Simulation summary

LAK on r2SCAN geometries gives a Zn atom (bonded to 4 O; 2.49 Å from the defect) at interstitial H (charge -1; as a hydroxyl; nearest metals Zn at 2.3 Å, In at 2.4 Å, Zn at 2.4 Å, Zn at 2.5 Å and Zn at 2.8 Å) in amorphous InGaZnO4 (remark: such values missed their lab check; a learned potential made the glass; it may ionize in a larger cell; metals trap two of the electrons, and in HSE06 such forms are almost never as stable as charge +1; includes a lasting rearrangement of the glass) a zinc-67 quadrupolar coupling C_Q of -21.2 MHz.